4H-SiC, tungsten atom occupying a carbon lattice site, polytype 4H, h site, charge q = +2, relaxed off-site into a configuration resembling W_i–V_C, free-carrier scattering omitted, defect density 1e20/cm³ by PBEsol (partly with r2SCAN force constants) + T-matrix and Boltzmann transport (remark: the same calculation in r2SCAN missed its lab check on dopants that give free carriers; from a small supercell, whose images affect the defect strongly) → mean phonon-defect scattering rate from the mass change alone (2 THz) 5.2 ns⁻¹, mean phonon-defect scattering rate from the mass change alone (3 THz) 73 ns⁻¹, mean phonon-defect scattering rate from the mass change alone (4 THz) 770 ns⁻¹, mean phonon-defect scattering rate from the mass change alone (6 THz) 110 ns⁻¹, mean phonon-defect scattering rate from the mass change alone (8 THz) 61 ns⁻¹, mean phonon-defect scattering rate from the mass change alone (12 THz) 88 ns⁻¹
wurtzite ZnO, cobalt atom occupying a zinc lattice site, charge state 0, 3 unpaired spins, defect concentration 1e20 cm⁻³ by PBEsol (partly with r2SCAN force constants) + T-matrix and Boltzmann transport (remark: the same calculation in r2SCAN missed its lab check; leaves out scattering by the defect's spin or reorientation; the change in the bonds probably reaches beyond the atoms calculated; sensitive to a small gap between the defect's levels) → mean phonon-defect scattering rate from the mass change alone (1.5 THz) 0.010 ns⁻¹, mean phonon-defect scattering rate from the mass change alone (2 THz) 0.038 ns⁻¹, mean phonon-defect scattering rate from the mass change alone (3 THz) 0.52 ns⁻¹, mean phonon-defect scattering rate from the mass change alone (4 THz) 0.86 ns⁻¹